| formula | space group | system | functional | result |
|---|---|---|---|---|
| famatinite Cu<sub>3</sub>S<sub>4</sub>Sb | - | Sb-site Zr, 1 out of 4 | DFT (r2SCAN) | substitution energy E<sub>sub</sub> -4.00 eV |
| stannite Cu2CdSnS4 | I-42m | Hg substituting for Cd, 1 in 4 | DFT (r2SCAN) | a-axis lattice constant 5.585 Å; c-axis length 10.89 Å; average of the 4 shortest interatomic distances from the doping site 2.568 Å; relative change in mean atomic volume 0.158 % |